| Crystal | Theory | Remark | log10 k$_{fwd}$ (s⁻¹) at 200 °C | log10 k$_{fwd}$ (s⁻¹) at 300 °C | log10 k$_{fwd}$ (s⁻¹) at 400 °C | log10 of the site-normalized backward rate constant in s⁻¹ at unit coverages, 300 °C | log10 of the reactive sticking probability at 300 °C |
|---|---|---|---|---|---|---|---|
| elementary step RuH$_{2}$(PF$_{3}$)$_{4}$* → RuH$_{2}$(PF$_{3}$)$_{3}$* + PF$_{3}$* on the Ru/Si-terminated (110) surface of RuSi in the CsCl structure type | harmonic transition-state theory on rev-vdW-DF2 | this method missed its lab check on barriers | 11.4 | 11.7 | 11.9 | -7.6 | -0.3 |